We ran DD-r2SCAN on Zn on Ga's site next to interstitial Ga in β-Ga2O3 (C2/m) (in its lowest form at each charge) (remark: not checked against measurements) and found that its lowest diagonal component of the elastic dipole tensor in its principal axes, for charge state +2 and a Fermi level at the valence band edge (positive if it swells the crystal) is 9.4 eV, its middle principal elastic dipole moment at charge +2, Fermi level at VBM (sign convention: positive expands the crystal) is 18.3 eV and its highest principal component of the elastic dipole tensor, P_max (charge state +2, Fermi level at the valence band maximum, positive for expansion of the host) is 25.4 eV. We ran RPBE//rev-vdW-DF2 on the reaction MoO2(acac)2* → MoO2(acac)* + acac* on Mo(110) precovered with 14.3 Al per nm² (1.75 nm² cell, acac: acetylacetonate) (remark: the barrier may be too high, as the path starts above the reactants' lowest state; a lower path, on which other bonds change too, may exist; only an estimate, as no saddle converged; further bonds break past the saddle) and found that its activation energy from the adsorbed reactant is 1.25 eV, its transition-state energy relative to the gas-phase reactant is -0.94 eV and its transition-state energy relative to that on the clean surface, both referenced to the gas phase is 1.57 eV. We ran rev-vdW-DF2 on the band of the antisymmetric deformation of CH3 bonded to Ga (2 modes per cell) at the reacting site after the step AlMe2* → AlMe* + Me* (earlier: AlMe3 monomer dissociates at its bond to Me) on clean amorphous InGaZnO4 surface (in-plane cell area of 1.2 nm²) (remark: such values missed their lab check in r2SCAN+rVV10; one small patch, and a learned potential made the glass; the product may have lower forms) and found that its intensity-weighted harmonic frequency ΣI_iω_i/ΣI_i is 1400 cm⁻¹. We ran rev-vdW-DF2 on the transition state for O diffusion into Si-terminated TaSi2(10-12) (O coverage 9.8 nm⁻² (10 per cell), least strongly bound atom between its lowest-energy surface and subsurface (depth ≤ 2.15 Å) sites, others stay on the surface) (remark: a whole plane shifted sideways, so it may depend on the slab's size) and found that its largest O-induced displacement of a host atom (all O atoms in the cell combined) is 1.28 Å and its host-lattice strain energy per cell due to all O atoms is 6.30 eV. We ran PBEsol ΔSCF on r2SCAN+rVV10 geometries on a surface Si atom (bonded to 3 C, and to O of the adsorbate; 0.5 Å below the adsorbate-free surface's top heavy atom) beside adsorbed atomic O on H-terminated 4H-SiC(000-1) (one H per surface C) (adsorbed at an areal density of 1.02/nm²) (remark: at best metastable, as a reacted form is lower; a bond of the surface opens) and found that its Si 2p3/2 core ionization energy (relative to the vacuum level of the surface with no adsorbate, calibrated using one experimental peak) is 103.88 eV and its XPS chemical shift of Si 2p3/2 from the substrate component is 0.44 eV. When one impact of a neutral 15 eV Ar atom on amorphous SiO2 bearing F, in a rearranged configuration (incident along the normal, aimed at a point 0.1 Å from the highest atom, which is F, on a line that passes 0.10 Å from F 0.8 Å above the top and 1.02 Å from Si 0.4 Å below the top, slab at 0 K, at the moment of the greatest force on the projectile) is calculated with r2SCAN molecular dynamics (remark: one trajectory, not a mean; a learned potential made the glass), the force experienced by the projectile is 20.7 eV/Å, the instantaneous distance of the projectile from the nearest fluorine atom is 1.68 Å and the vertical distance of the projectile below the host's top atom (negative above it) is -2.29 Å. We ran BEEF-vdW on rev-vdW-DF2 geometries on an ordered monolayer of the amine C10H6F17N (R-NH2 → RNH2*, R = 1H,1H,2H,2H-perfluorodecyl) on bare Cu(110) (remark: this kind of calculation missed its lab check) and found that its packing density with the lowest energy per molecule among 2.79, 3.19 and 3.72 is 3.72 molecules/nm². When the Cu_Si defect 0.7 Å beneath the Si/Ti-terminated (210) surface of TiSi (axes labelled so that b < c < a) is calculated with BEEF-vdW on rescaled rev-vdW-DF2 geometries (remark: the same calculation in rev-vdW-DF2 missed its lab check on pure metals), the E_f(Cu_Si) with respect to solid Cu and Si is 1.69 eV and the ΔE_seg (this site minus the equivalent site at 5.0 Å depth) is 0.28 eV. When a surface O atom (bonded to H and 2 Al, and to Mg of the adsorbate; donating an H bond to O; 1.3 Å below the adsorbate-free surface's top heavy atom) beside adsorbed MgCp2 (with a ligand detached from its metal) on OH-terminated amorphous Al2O3 (7.2 OH nm⁻²) (adsorbed at an areal density of 0.90/nm²) is calculated with r2SCAN+rVV10 (remark: one small patch, and a learned potential made the glass; the surface is metastable, as it has a lower form; partly dissociated, with a bond stretched by over 18%; a bond of the surface opens), the O–H bond length is 0.99 Å, the shortest O-Al bond distance is 1.88 Å, the max. O-Al bond distance is 1.93 Å, the substrate–adsorbate bond distance d(O–Mg) is 2.19 Å and the r(H···O) as hydrogen-bond donor is 1.83 Å. When a vacancy on the Si site near the interface of the ZrO2/SiO2 layers on Si(001) (in Si, 1.7 Å from interface 1 (upper Si(001) face in contact with SiO2), site coordinated by 4 Si) is calculated with DFT-HSE06 (remark: one site in one model), the total spin magnetisation in charge state -1 is 1 Bohr magnetons, the minimum Si–Si distance across the vacancy (q = -1) is 3.28 Å and the largest atomic Hirshfeld spin population, on Si, charge state -1 is 0.25 Bohr magnetons. When a defect pair of a substitutional P impurity at the Ge site and interstitial F in zinc-blende SiGe (F-43m, No. 216) (an ordered alloy, charge 0, C3v symmetry, local vibrational mode: the highest of 5, mainly a stretch of Si-F) is calculated with HSE06 at r2SCAN's lattice, the vibrational wavenumber in the harmonic approximation using a cell with 64 sites and a single k point is 492 cm⁻¹. We ran PBE0-D3(BJ)//ωB97X-D3(BJ) on the gas-phase protolysis MoO2(acac)2 + HI → MoO2(acac)I + Hacac (Hacac: acetylacetone (enol), acac: acetylacetonate) (remark: the same calculation in ωB97M-V missed its lab check on transition metals' reaction enthalpies) and found that its 298 K reaction enthalpy is 3.2 kJ/mol. We ran r2SCAN on r2SCAN+rVV10 geometries on a C atom (bonded to 3 H and N; one of 4 alike) of intact adsorbed Hf(NEtMe)4 on bare Si(100), with buckled dimers (p(2×2)) (coverage 0.42 per nm²) and found that its atoms-in-molecules (AIM) charge on C in the ground state is 0.35 e, its net Bader charge of the core-ionized carbon atom, core-hole charge included is -0.80 e, its Bader electrons gained by the adsorbate upon core-hole creation (overestimates the charge transfer) is 0.25 and its highest minus lowest initial-state C 1s core-level shift (CLS) among like atoms is 0.55 eV. We ran r2SCAN+rVV10 on a ferroelectric Pca2_1 ZrO2(001) film sandwiched between Mo(110) electrodes under short-circuit conditions (8 cation planes thick, bcc Mo strained to fit the film, abrupt single-domain model, polarization counted from cubic fluorite, with 1/2 O added and 1/2 H added for each outermost cation at its top interface, polarized away from the top interface) (remark: not checked against measurements; includes any change in the interface's reconstruction) and found that its ΔE (stoichiometric to hydroxylated interface, O2 and H2 references, 0 K, uncorrected) is -4.62 eV per OH added. We ran DFT-r2SCAN on a substitutional Fe impurity at the B site in zinc-blende boron nitride (total magnetization (μB): 0 for q = +1, 1 for q = 0, metastable minimum for q = 0) (remark: such barriers missed their lab check, and real ones can be far lower) and found that its classical thermal barrier for hole capture from the 1D configuration-coordinate model, starting charge state 0 is 0.85 eV and its nonradiative hole capture barrier in the Marcus approximation, charge state 0 before capture is 0.74 eV. We ran HISS + one-dimensional multiphonon theory with HSE06 coupling on a defect pair of a Hf vacancy and interstitial H in baddeleyite-type hafnium(IV) oxide (M_tot = 1 μ_B at q = 0, M_tot = 0 μ_B at q = -1) (remark: the host also self-traps holes; from an extrapolated curve; near or past the s-wave limit, so it only shows fast capture; such values missed their lab check badly, and real capture can be far faster) and found that its direct nonradiative multiphonon hole capture cross section at T = 300 K, initial charge state -1 is 1.1e-13 cm².